First-principles data

1. Ba₂Al₂O₅ (Imma): r2SCAN nearest-neighbour bond length d(Al–O) 1.75 Å, nearest-neighbour bond length d(Ba–O) 2.64 Å